First-principles data

Calculations on InGa2AsSb2 [P3m1] with HSE06 yield a frequency of the lowest Γ-point optical mode (negative values denote imaginary frequencies) of 38.17 cm⁻¹. Calculations on K2MgZn2Se4 [C2/m] with r2SCAN-L yield a V/N of 25.0 Å^3/atom. With MACE-MPA-0 (machine-learned potential), we obtain for ZrMo5Ge2 [P-4m2] a V/N of 16.1 Å^3/atom. Calculations on BeCdO2 [Pmc2_1] with HSE06 yield a V/N of 10.7 Å^3/atom. With PBEsol, we obtain for ScRh2Si2 [I4/mmm] (same cell size and shape as ScCu2Si2) an intrinsic resistivity at 300 K of 11.9 micro-ohm cm. With HSE06, we obtain for CaLa2Zn [P4/mmm] (+1.6% isotropic strain within the (100) plane) (remark: without LO-TO splitting) a highest-frequency Γ mode without LO–TO splitting of 134 cm⁻¹. Calculations on InGeTe2 [R-3m] with LDA yield a calculated electronic band gap of 0.00 eV. With r2SCAN+D3(BJ), we obtain for Mg2AlNO2 [Cmc2_1] a frequency of the lowest Γ-point optical mode (negative values denote imaginary frequencies) of 185.2 cm⁻¹, a one-third of the trace of the high-frequency dielectric tensor of 3.284 and a long-wavelength index of refraction (isotropic average) of 1.812.